Computed values

Within DFT (r2SCAN), ScZr2Al (I-4m2) is found to have a volume per atom of 21.1 A^3/atom.

Within hybrid DFT (HSE06), Cu3In3SeS5 (P31m) is found to have a DOS within ~0.4 eV of EF of 0.076 states/eV per atom.

Within DFT (r2SCAN), ordered AgTe0.25S1.75 (P1) is found to have a volume per atom of 22.7 A^3/atom.

BaMgPd2 (R-3m) was studied in DFT (PBEsol), where its Debye temperature ΘD from the average sound velocity equals 213.8 K.